Computed values

With DD-r2SCAN, we obtain for F at the O position neighboring a vacancy on the O sublattice in baddeleyite-type hafnium dioxide (4-fold Hf-coordinated O site (mean distance 2.20 Å) and 3-fold Hf-coordinated O site (mean distance 2.08 Å), total magnetic moment 1 μB for q = 0 and 0 μB for q = -1) (remark: the host also self-traps holes; such values missed their lab check) a photon energy of vertical emission on hole capture at charge -1, if radiative of 5.17 eV.